First-principles data

- AlN2Ti (No. 141), interstitial sodium (Na_i) diffusion, atomically ordered alloy: DFT-r2SCAN Bader charge on Na at the saddle point 0.71 e, magnetic moment of Na at the transition state 0.0 μ_B, V_rel (saddle point) 19.9 Å3, minimum Na-N distance at the transition state 1.95 Å, minimum Na-Ti distance at the transition state 2.14 Å, minimum Na-Al distance at the transition state 2.20 Å
- PSG with a cation fraction P/(P + Si) of 1/9 (model Si32P4O74), reaction P=O + NH3 → P(NH2)-OH of one molecule with one P=O bond, at the bond with the lowest TS energy found: r2SCAN on r2SCAN+rVV10 geometries (remark: barely checked against measurements; the glass is a bond-switching model; probably about 0.2 eV too low, to judge by coupled cluster on molecules; includes the molecule's move from another atom, where it may react more easily) ETS − E(lowest state of the molecule beside the bond) 1.63 eV
- CGe3Mo5 (No. 193), at the r2SCAN equilibrium geometry: r2SCAN + spin-orbit coupling + Boltzmann transport with a constant relaxation time (remark: the same calculation in r2SCAN missed its lab check on Hall coefficients for a constant mean free path; so anisotropic that a polycrystal's value can lie far from the mean) low-field ordinary Hall constant at 295 K for a field applied along the a direction (positive if hole-like) 0.409 ×10⁻¹⁰ m³/C, ordinary weak-field Hall coefficient at 295 K with the field along the c axis (negative for electron-like carriers) -4.98 ×10⁻¹⁰ m³/C, direction-averaged ordinary low-field Hall coefficient RH at 295 K (negative for electrons) -1.39 ×10⁻¹⁰ m³/C
- SiGe (F-43m) at a substitutional Al doping level of 8.7×10²⁰ cm⁻³ (Si-site dopant fraction x = 3.7%), atomically ordered alloy, neutral dopants on a regular lattice, r2SCAN cell of the dopant-free crystal, SOC off: TASK on r2SCAN geometries (remark: the same calculation in HSE06 missed its lab check) rigid-band optical mass of the undoped host at the same hole density 0.301 m₀, bare plasma frequency ωp of the pristine host under rigid-band p-type doping to the same carrier density 1.99 eV
- TaCl5 adsorbed on bare C54-TiSi2(001), coverage 0.64 per nm², intact: optB88-vdW (remark: the thin slab distorts; the surface is metastable, as it has a lower form; at best metastable, as a reacted form is lower in r2SCAN+rVV10) shortest interfacial Ta-Si bond, adsorbate Ta to substrate Si 2.56 Å
- the reaction Ta((CH3)3CN)(CH3NCH2)(N(CH3)2)2* → Ta((CH3)3CN)(N(CH3)2)2* + CH3NCH2* on Al-terminated Al3Ta(110): rev-vdW-DF2 (remark: this method puts whole depositions too far uphill) energy of reaction with all species adsorbed separately 0.25 eV
- zinc blende GeSi, interstitial germanium (Ge_i), chemically ordered alloy, total spin moment of 0 μ_B in the +2 charge state and 1 μ_B in the +1 charge state: DFT-HSE06 (remark: one charge is never the lowest (negative U); from an extrapolated curve; such barriers missed their lab check, and real ones can be far lower) classical barrier for electron capture at charge state +2 (configuration-coordinate diagram) 0.23 eV, classical h⁺ capture barrier (CCD curve crossing, q_initial = +1) 1.85 eV
- an O vacancy with 2 Al in place of Zr and Hf beside it near the interface of orthorhombic Hf0.5Zr0.5O2(100) on amorphous SiO2, 0.7 Å into the orthorhombic Hf0.5Zr0.5O2 from interface 1: DFT-HSE06 (remark: one site in one model; a hybrid's energy for a metal is a doubtful reference; not checked against measurements) passivation reaction energy (negative if exothermic) exchanging atoms with fcc Al, hcp Zr and hcp Hf (Fermi level at mid-gap of orthorhombic Hf0.5Zr0.5O2) 4.03 eV
- Ruddlesden-Popper-type Sr2TiO4 with 1 La and 1 Sc substituting for Sr and Ti, respectively, per 4 formula units, lowest arrangement found, stress-free, space group P1, the ideal Ruddlesden-Popper cell's axes a ≤ b: DFT-PBEsol (remark: not checked against measurements; includes local shifts around the defects) average a-axis polar displacement of titanium atoms 0.003 Å, average polar displacement of Ti along b 0.014 Å, average polar displacement of Ti along c 0.027 Å
- H-free a-SiO_xC_y with 9 at.% C (cell composition Si42C10O64), one H2 molecule, one amorphous cell, at its Si10C1O9 ring bottleneck, nearest atom 2.33 Å from the center in the gas-free matrix, minimum penetrant–matrix distance H–O 2.20 Å: r2SCAN on r2SCAN+rVV10 geometries (remark: not checked against measurements; the glass is a bond-switching model) ETS − E_gas for permeation (TS: highest point of the easiest path through the glass, gas: free-gas reference state) 0.22 eV, migration barrier from the lowest-energy site to the highest saddle point on the most favorable path through the glass 0.26 eV
- a-In–Ga–Zn–O with cation ratio In:Ga:Zn = 1:3:6, O atom (bonded to 1 In, 1 Ga and 2 Zn; 2.48 Å from the defect) at interstitial H (charge -1; as H on metal; nearest metals Ga at 1.6 Å, Zn at 1.9 Å, Ga at 2.5 Å, Zn at 3.2 Å and Zn at 3.5 Å): DFT-r2SCAN (remark: not checked against measurements; a learned potential made the glass; usually not the lowest form at this charge; without the cell's charged background, about 0.2 eV higher per unit of positive charge; with the core hole its sign may differ) O 1s binding energy shift in the initial-state approximation, relative to the O mean in the pristine film -0.03 eV, initial-state O 1s core-level binding energy shift relative to the same atom in the defect-free structure -0.24 eV
- (-201) twin grain boundary in monoclinic ZrO2: DFT-PBEsol (remark: not checked against measurements) work of separation of the interface 1.70 J/m²
- dissociation of gaseous La(OH)3⁻ into La(OH)2⁻ and OH: ωB97M-V//ωB97X-D3(BJ) (remark: not checked against measurements) 0 K dissociation energy 4.86 eV
- L12 Pd3Sc, at the r2SCAN equilibrium geometry: PBEsol + Boltzmann transport with a constant mean free path (remark: the same calculation in r2SCAN missed its lab check) 295 K ordinary Hall coeff. (low field, − for electrons, + for holes) 2.66 ×10⁻¹⁰ m³/C
- Mo-site P at the commensurate MoSi2(110)/TaN(0001) heterointerface, with tetragonal MoSi2 and Ta-terminated TaN of WC type, interfacial solute density of one atom per 0.71 nm², 4:9 surface cells in coincidence at 0.1°, TaN side strained by 2.8% and 2.5%: RPBE (remark: the same calculation in r2SCAN missed its lab check; an idealized interface, with no sites tried inside the TaN; the conductor would break within itself first) change in ideal work of separation per segregant atom, Rice-Wang thermodynamic model, segregant on the TaN fracture surface (negative if embrittling) -3.00 eV
- 2H-moly disulfide, aluminum at an interstitial site (Al_i): r2SCAN+rVV10 with HSE06 band edges (remark: a further charge may be stable; a lower state may be missing) lowest stable defect charge state 0.00 e